First-principles data

Calculations on InBN$_2$ [R3m] with PW91 yield a directionally averaged hole effective mass (harmonic mean) of 0.312 m0. Calculations on orthorhombic BaBr$_2$ with DFT (PBEsol) (remark: doubtful) yield a directionally averaged hole effective mass (harmonic mean) of 0.867 m0. Calculations on CaAgPO4 [Cmcm] with DFT (PBEsol) yield a directionally averaged hole effective mass (harmonic mean) of 1.477 m0. Calculations on Ge3SiO8 [R-3] (+1.6% uniaxial strain along [1-100]) with PBE+D3(BJ) yield a directionally averaged hole effective mass (harmonic mean) of 0.837 m0. With DFT (PBEsol), we obtain for YSc2InN4 [I4/mmm] (remark: doubtful: two programs disagree under PBEsol) a directionally averaged hole effective mass (harmonic mean) of 0.430 m0. Calculations on BiSbSe$_2$Te [R3m] with DFT (LDA) (remark: doubtful: the gap is so narrow that the bands may be inverted) yield a directionally averaged hole effective mass (harmonic mean) of 0.069 m0. With PBE+D3(BJ), we obtain for Al2InGa3As6 [P31m] (+0.8% biaxial strain in the (0001) plane) a directionally averaged hole effective mass (harmonic mean) of 0.115 m0. Calculations on ordered Ge$_{0.25}$Si$_{0.75}$O$_2$ [P2/m] (-2% (010) biaxial strain) with DFT (PBEsol) yield a directionally averaged hole effective mass (harmonic mean) of 1.169 m0, a strain energy per atom of 10.62 meV/atom and an average in-plane stress (tensile positive) of -10.80 GPa. Calculations on beta-tridymite SiO$_2$ (+3% shear deformation between [1-100] and [11-20]) with revPBE+D3(BJ) (remark: doubtful) yield a directionally averaged hole effective mass (harmonic mean) of 1.440 m0. With DFT (PBEsol), we obtain for GaAlO3 [R-3c] a directionally averaged hole effective mass (harmonic mean) of 0.774 m0. Calculations on GeSi$_5$C$_5$Sn [R3] (+2% (0001) biaxial strain) with DFT (PBE) (remark: doubtful) yield a directionally averaged hole effective mass (harmonic mean) of 2.550 m0. With DFT (LDA), we obtain for Mg$_2$Bi$_2$O$_7$ [C2/m] (remark: doubtful) a directionally averaged hole effective mass (harmonic mean) of 4.432 m0. With DFT (PBEsol), we obtain for K2NiF4-type Ca$_2$SiO$_4$ [I4/mmm] a directionally averaged hole effective mass (harmonic mean) of 1.114 m0. Calculations on LiInSe2 [P3m1] with DFT (r2SCAN) yield a directionally averaged hole effective mass (harmonic mean) of 0.651 m0. Calculations on BaMgTe$_2$O$_7$ [Ama2] (under uniaxial strain of +3% in the [100] direction, other dimensions fixed) with LAK (remark: doubtful) yield a directionally averaged hole effective mass (harmonic mean) of 2.152 m0. With SCAN, we obtain for Pb2HfTiO6 [P4mm] (+2% biaxial strain in the (001) plane) a directionally averaged hole effective mass (harmonic mean) of 0.577 m0, a strain energy per atom of 8.102 meV/atom and an average in-plane stress (tensile positive) of 4.830 GPa. With GFN1-xTB (tight binding), we obtain for GeSi4 [R3m] (+2% biaxial strain in the (10-10) plane, other dimensions held) a directionally averaged hole effective mass (harmonic mean) of 0.275 m0, a strain energy per atom of 10.21 meV/atom and an average in-plane stress (tensile positive) of 3.413 GPa. Calculations on GeTeO$_4$ [Cmmm] with DFT (PBEsol) yield a directionally averaged hole effective mass (harmonic mean) of 0.558 m0. Calculations on Zn$_3$InGaO$_6$ [R3m] (+1.5% uniaxial strain parallel to [0001]) with DFT (PBE) yield a directionally averaged hole effective mass (harmonic mean) of 0.895 m0, a strain energy per atom of 1.363 meV/atom and a σ (uniaxial, tension positive) of 2.575 GPa. Calculations on ordered LiBa$_{0.5}$Sr$_{0.5}$H$_3$ [P4/mmm] with PBE+D3 (remark: doubtful) yield a directionally averaged hole effective mass (harmonic mean) of 0.310 m0. With LAK, we obtain for Ga3Al2N5 [I-4m2] a directionally averaged hole effective mass (harmonic mean) of 0.611 m0. Calculations on FePdAs2Se2 [P21] (at 10 GPa) with DFT (PBEsol) (remark: doubtful) yield a directionally averaged hole effective mass (harmonic mean) of 0.788 m0. Calculations on alpha-cristobalite-like CO$_2$ (-2.4% (001) biaxial strain) with DFT (PBEsol) yield a directionally averaged hole effective mass (harmonic mean) of 1.399 m0, a strain energy per atom of 10.22 meV/atom and an average in-plane stress (tensile positive) of -8.664 GPa. Calculations on As3N5 [Imm2] (-2.4% biaxial strain in the (100) plane) with DFT (r2SCAN) yield a directionally averaged hole effective mass (harmonic mean) of 1.388 m0, a strain energy per atom of 8.581 meV/atom and an average in-plane stress (tensile positive) of -4.917 GPa.